With HSE06, we obtain for an O atom (bonded to 2 Si at 1.65 to 1.68 Å with an angle of 129°; 4.0 Å from the defect's centre; 0.1 Å into the Si from the interface) at a Si vacancy (charge -2; 3.4 Å into the Si from the interface) in a stack of SiO2 on Si(001) (model 3) (remark: one small model of the interface) a ground-state intrinsic atomic orbital charge q$_{IAO}$ of O of -0.89 e.
With PBEsol on HSE06 geometries, we obtain for hafnium-site yttrium paired with hafnium-site strontium in HfO$_2$ (Pca2$_1$, no. 29) (charge 0, spin 1/2, about C1 symmetry, nucleus: Hf with 7 O at 2.06 to 2.27 Å, 2.1 Å from the atom with the most spin) (remark: a lower, rearranged state exists; the electron may be partly the host's own; the isotropic part lacks core polarization) an A$_{iso}$(¹⁷⁷Hf) of -15.1 MHz and an axial part (A∥ − A$_{iso}$)/2 of the ¹⁷⁷Hf hyperfine tensor of -0.44 MHz.
Calculations on a Hf atom (bonded to 5 O at 2.03 to 2.29 Å and 1 N at 2.14 Å; bonded to the added N; 3.0 Å into the amorphous HfO2 from the electrode's outer plane) at N on O's site (2.1 Å into the amorphous HfO2 from the electrode's outer plane) in a stack of amorphous HfO2 between TaN(001) electrodes with 4.8 more O per nm² with r2SCAN ΔSCF (remark: atoms' shifts narrowly missed their lab check; one small model of the interface; the stack has a lower, rebuilt form; includes a wider rearrangement of the stack; the oxide's binding energies are probably too high) yield a Hf 4f binding-energy shift from gaseous HfF$_4$ (Fermi-level reference for the solid, vacuum-level reference for the gas) of -8.68 eV.
With vdW-DF2, we obtain for nitrogen atom bound to the bare niobium(110) surface (θ = 0.81 nm⁻²) a closest bonding distance of adsorbate N to surface Nb of 2.06 Å.
With r2SCAN on HSE06 geometries, we obtain for Sr on Ga's site in beta-Ga2O3 (C2/m) (charge +1, spin 1, on the Ga site with 6 O at a mean 2.00 Å, about Cs symmetry, nucleus: Ga with 4 O at 1.82 to 1.87 Å, 2.9 Å from the atom with the most spin, mean of 2 alike) (remark: a lower, rearranged state exists) a ⁶⁹Ga nuclear quadrupole coupling eQV_zz/h of 12.6 MHz and a Voronoi spin population of the atom of -0.005 electrons.
Calculations on an O atom (bonded to 4 In; 3.39 Å from the defect) at an O vacancy holding one H (charge +1; as H on metal; the missing O was bonded to 1 In, 2 Ga and 1 Zn; nearest metals Ga at 1.8 Å, Zn at 1.8 Å, In at 2.2 Å, Ga at 2.9 Å and In at 3.7 Å) in non-crystalline In–Ga–Zn oxide with [In]:[Ga]:[Zn] = 2:1:1 with LAK on r2SCAN geometries (remark: such values missed their lab check; a learned potential made the glass) yield a NQCC C_Q for ¹⁷O of 2.80 MHz.
With r2SCAN, we obtain for a Zn atom (bonded to 4 O; 2.50 Å from the defect) at an O vacancy (charge +2; the missing O was bonded to 1 In and 3 Zn; nearest metals Zn at 2.2 Å, In at 2.3 Å, Zn at 2.3 Å, Zn at 2.5 Å and Zn at 3.3 Å) in a-InZnO (In:Zn = 1:5) (remark: not checked against measurements; a learned potential made the glass; without the cell's charged background, about 0.2 eV higher per unit of positive charge; with the core hole its sign may differ) a Zn 1s binding energy shift in the initial-state approximation, relative to the Zn mean in the pristine film of 0.06 eV and an initial-state zinc 1s core-electron binding energy minus that of the same atom without the defect of 0.02 eV.
With LDA, we obtain for P21/c ZrO$_2$ with 12.5% of the cations replaced by Sc, charge-balanced by O vacancies at 3.12% site concentration (epitaxially strained to the (001) plane of the polar phase at +2% biaxial strain, in its own lowest-energy orientation, single Zr$_{28}$Sc$_4$O$_{62}$ SQS) (remark: not checked against measurements) a one third of the trace of the static dielectric tensor at fixed strain of 18.6, a static out-of-plane κ at fixed strain, long and twofold axes in the film plane of 20.5, an average high-frequency dielectric constant ε$_∞$ of 5.16, a lowest principal static dielectric constant at constant strain of 16.0, an intermediate principal static dielectric constant at constant strain of 19.2 and a maximum principal value of the clamped static dielectric tensor (constant strain) of 20.5.
Calculations on an In atom (neighbours O at 2.15, 2.19, 2.20, 2.24 and 2.28 Å; H at 1.91 Å; nearest metal Zn at 3.14 Å; 1.91 Å from the defect) at an O vacancy holding two H (charge +2; as one H on metal and a hydroxyl; the missing O was bonded to 3 In; nearest metals In at 1.9 Å, In at 2.3 Å, In at 2.7 Å, Zn at 3.3 Å and Zn at 3.4 Å) in a-InZnO (In:Zn = 1:1) with LAK on r2SCAN geometries (remark: such values missed their lab check, which had only other elements; a learned potential made the glass; includes a lasting rearrangement of the glass; the sign means little, as η is near 1) yield a quadrupole coupling constant C_Q of ¹¹⁵In of -131 MHz and an electric field gradient asymmetry parameter of 0.95.
With harmonic transition-state theory on optB88-vdW//rev-vdW-DF2, we obtain for the reaction Ti(N(CH3)2)2Cl2* → Ti(N(CH3)2)2Cl* + Cl* on Si-terminated C54-TiSi2(111) precovered with 8.8 Cl per nm² (1.36 nm² surface supercell) (remark: the same calculation in rev-vdW-DF2 missed its lab check on clean surfaces' barriers; the barrier may be too high, as the path starts above the reactants' lowest state; the saddle has no imaginary mode on a rigid slab; the surface itself rearranges; counts from the reactant's rearranged layer; the top may be too high, as its layer is in a higher form than the reactant's; the search may have missed a lower arrangement of the layer; may include a further rebuilding of the surface; may be too fast, as any rise to the separated fragments isn't counted) a common logarithm of the reaction probability per surface collision from the gas phase at 300 °C, layer blocking not included of -17.0.
With r2SCAN ΔSCF on r2SCAN+rVV10 geometries, we obtain for a surface Si atom (bonded to 3 Si, and to O of the adsorbate; 2.0 Å below the adsorbate-free surface's top heavy atom) beside reacted N2O (turned into CH3N2O (with CH3 from the slab, on Si)) on Si(111), with one CH3 on each top Si atom (coverage 0.87 per nm²) (remark: other products may be lower) a Si 2p3/2 core-level binding energy (CLBE, from the surface's pre-adsorption vacuum level, aligned to one measured peak) of 103.95 eV, a Si 2p3/2 BE shift from the substrate signal of 0.90 eV, an initial-state component of the Si 2p3/2 binding energy shift with respect to the substrate line of 0.63 eV and a core-hole screening contribution to the Si 2p3/2 BE shift relative to the substrate signal of 0.27 eV.
Calculations on the reaction O-H* + SnEt4 → O-SnEt3* + C2H6 (first ligand exchange) on α-cristobalite SiO2(101) with 4.9 single silanols per nm² (1.63 nm² cell) with rev-vdW-DF2//r2SCAN+rVV10 (remark: not checked against measurements) yield a reactant adsorption energy (negative if bound) of -0.60 eV, an energy of reaction ΔE$_r$ (reactants and products both separated) of -1.34 eV, a final-state energy with the by-product desorbed, referenced to the isolated reactants (best site found) of -1.42 eV, a net energy change for adsorption plus surface reaction, starting from separated reactants and excluding product desorption of -1.64 eV and an energy cost of releasing the product molecule from the surface into the gas phase of 0.30 eV.
Calculations on the reaction MoH2Cp2* → MoH2(cyclo[CCHCHCHCH])(Cp)* + H* on Mo(321) precovered with 10.8 O per nm² (1.67 nm² surface supercell) with harmonic transition-state theory on r2SCAN+rVV10//rev-vdW-DF2 (remark: the same calculation in rev-vdW-DF2 missed its lab check on clean surfaces' barriers; the barrier may be too low, as DFT didn't follow the whole path; the path may rise further; only an estimate, as no saddle converged; may be too fast, as any rise to the separated fragments isn't counted) yield a common logarithm of the reaction probability per surface collision from the gas phase at 300 °C, layer blocking not included of 0.0.
Calculations on a C atom (in a molecule with no bond to the surface; bonded to 3 H and C; one of 6 alike) of intact adsorbed W(NtBu)2(NMe2)2 on NH$_2$/NH-terminated β-Si$_3$N$_4$(0001) with 6.0 NH$_2$ nm⁻² and 6.0 NH nm⁻² (θ = 0.67 nm⁻²) with HSE06 ΔSCF on r2SCAN+rVV10 geometries (remark: its lab check passed, but had no case like this) yield a C 1s core-level binding energy (CLBE, from the surface's pre-adsorption vacuum level, aligned to one measured peak) of 289.11 eV.
Calculations on an antiparallel bilayer of H-WTe2 in AbA CbC stacking (sites labeled bottom to top, uppercase for anions and lowercase for cations) with optB86b-vdW (remark: not checked against measurements) yield a theoretical bandgap of 1.1 eV.
Calculations on the band of the bend of OH bonded to Hf and two Zr (the lower in wavenumber of 2 such; one mode per cell) at the reacting site before the step O-H* + O-HfCl3* → (O)2HfCl2* + HCl (earlier: HfCl4 binds at O-H and loses Cl as HCl) on hydroxylated monoclinic ZrO2(-111), with 4.5 bridging OH per nm² (1.3 nm² cell) with rev-vdW-DF2 (remark: such values missed their lab check in r2SCAN+rVV10) yield an ω$_{harm}$ of 638 1/cm.